Task: estimate the transition-state theory on rev-vdW-DF2//r2SCAN+rVV10 (no better than guessing on published processes) result for the initial uptake of bis(ethylcyclopentadienyl)ruthenium after the inhibitor acetic acid (100 Pa; a layer with a one-molecule gap in each cell wherever it stays) on clean (100) face of TiN versus amorphous Si3N4 carrying 4.3 NH2 and 4.3 NH groups per square nanometer (precursor partial pressure 10 Pa) (remark: this method missed its lab check on sticking probabilities; first steps on ideal surfaces, not a film's selectivity; one patch of a glass that a learned potential made; the slab has a lower form; this approach missed its lab check on selectivity; uptake on Si3N4 is rough; uptake on TiN(100) is rough).
Answer: base-10 logarithm of the TiN(100)-to-Si3N4 uptake rate ratio at 150 °C 19.1, base-10 logarithm of the TiN(100)-to-Si3N4 uptake rate ratio at 250 °C 15.5 and base-10 logarithm of the TiN(100)-to-Si3N4 uptake rate ratio at 350 °C 13.1

Task: estimate the PBE0-D3(BJ) result for gaseous [LuF3]2.
Answer: shortest centre–ligand Lu–F bond length 1.953 angstrom, maximum Lu-F distance between the central atom and its ligands 2.148 angstrom, IAO atomic charge at the Lu centre 1.63 e, q(Lu) of the central atom from Bader analysis 2.32 e and intramolecular distance between the two central atoms 3.414 angstrom

Q: What does HISS give for oxygen-site nitrogen (NO) in α-quartz silica (total spin moment of 2 μB in the +1 charge state and 1 μB in the 0 charge state) (remark: such barriers missed their lab check, and real ones can be far lower)?
A: The classical hole trapping barrier from configuration-coordinate potential energy curves, defect charge 0 before capture is 0.03 eV and the Marcus activation energy for hole capture by the defect in charge state 0 is 0.02 eV.

Q: What does r2SCAN-D4//ωB97X-D3(BJ) give for the gas-phase dissociation MnO2F → MnO2 + F (remark: not checked against measurements; a ground state's spin is unsure)?
A: The BDE at 0 K is 4.68 eV.

Task: estimate the HSE06 (relaxed in HSE06) result for F on O's site in amorphous InGaZnO4 of low density (4.75 g/cm³) (at an O site originally bonded to Ga at 1.88 Å, In at 2.10 Å, In at 2.22 Å, Zn at 2.47 Å) (remark: a learned potential made the glass; not checked against measurements; one site in one model; may include the glass's own relaxation).
Answer: (+/-) CTL below the CBM -0.32 eV

Task: estimate the r2SCAN with HSE06 band edges + a polaron self-interaction correction result for magnesium-site barium (BaMg) in normal spinel magnesium aluminate (remark: such peaks were too low in GaN).
Answer: emission peak energy for radiative electron capture in charge state +1 4.54 eV

Q: What does r2SCAN ΔSCF on r2SCAN+rVV10 geometries give for a C atom (bonded to 2 H, O and C; one of 4 alike) of intact adsorbed Si(OEt)4 on HfO2(-111) (monoclinic, hydroxylated, 2.3 terminal OH nm⁻² + 2.3 bridging OH nm⁻²) (at a coverage of 0.76/nm²) (remark: its lab check passed, but had no case like this)?
A: The C 1s binding energy (referenced to the vacuum level of the adsorbate-free surface, calibrated to one measured line) is 291.33 eV.

Q: What does DFT-r2SCAN give for carbon-site zinc (ZnC) in 4H-silicon carbide (polytype 4H, C h-site, defect charge +1, spin 2S = 3)?
A: The Zn–Si distance to the 3 nearest Si neighbors is 2.19 angstrom, the Zn–Si bond-stretching stiffness for each of the 3 Si atoms closest to Zn is 11.4 eV/Å², the 4th shortest Zn–Si interatomic distance is 2.20 angstrom and the spring constant along the line from zinc to the 4th closest silicon atom is 10.5 eV/Å².

Task: estimate the scalar-relativistic LDA result for an isolated pair of neutral Mg and Pb atoms (lowest electronic state found, relative to the separate atoms) (remark: not checked against measurements).
Answer: interaction potential at an internuclear distance of 0.6 Å 824.0 eV, interaction potential at an internuclear distance of 0.7 Å 494.2 eV, interaction potential at an internuclear distance of 0.8 Å 311.7 eV and interaction potential at an internuclear distance of 0.9 Å 199.7 eV

Task: estimate the PBEsol ΔSCF on r2SCAN geometries result for zirconium-site indium (InZr) in baddeleyite (zirconia) (charge -1, atom: O with 3 Zr at 2.12 to 2.22 Å and 1 In at 2.40 Å, 2.4 Å from the defect) (remark: such values missed their lab check).
Answer: O 1s core-level shift relative to the same site in the perfect crystal -0.49 eV and O 1s core-level binding energy shift relative to the average over O sites in the perfect crystal -0.26 eV

Q: What does ωB97M-V//r2SCAN+rVV10 give for the reaction GaCl3(g) + H* → GaCl2* + HCl(g) (exchange with a surface group; the two bonds swap partners) at a surface Si atom on H-terminated Si(110) (1.25 nm² surface cell) (remark: not checked against measurements)?
A: The adsorption energy before reaction, E(adsorbed) − E(separated) is -0.58 eV.

Q: What does DFT-HSE06 give for an O vacancy (charge +1; the missing O was bonded to 2 Ga and 1 Zn; nearest metals Ga at 1.7 Å, Ga at 1.7 Å, Zn at 2.6 Å, Ga at 3.3 Å and Zn at 3.5 Å) in amorphous In-Ga-Zn-O (In:Ga:Zn = 1:3:2) (remark: not checked against measurements; a learned potential made the glass)?
A: The energy measured from the midpoint of the two neighbouring charge states' energies (never thermodynamically stable if positive) is 0.94 eV.